Calculated properties

1. a-Ta2O5, reaction Ta-O + NH3 → Ta-NH2 + H-O of one molecule with one Ta-O bond, reactant geometry with the molecule by one typical bond, r(Ta–O) = 2.02 Å, θ(Ta–O–Ta) = 167°, CN(attacked Ta) = 6 O, CN(leaving O) = 2 Ta: r2SCAN+rVV10 (remark: a learned potential made the glass; other bonds change too) Bader charge of the attacked Ta 2.99 e, Bader charge of the leaving O -1.15 e, Bader charge of the molecule's N -1.24 e, Bader charge of the transferred H 0.45 e
2. a-Ta3N5, reaction Ta-N + H2O → Ta-OH + H-N of one molecule with one Ta-N bond, at the barrier top, for one 2.06 Å bond chosen for a low TS, joining the attacked Ta (6 N neighbours) and the leaving N (3 Ta neighbours, at 103° and 119° to the bond): r2SCAN+rVV10 (remark: a learned potential made the glass; other bonds change too; the attacked bond doesn't fully break) Bader charge of the attacked Ta 2.62 e, Bader charge of the leaving N -1.53 e, Bader charge of the molecule's O -1.28 e, Bader charge of the transferred H 0.58 e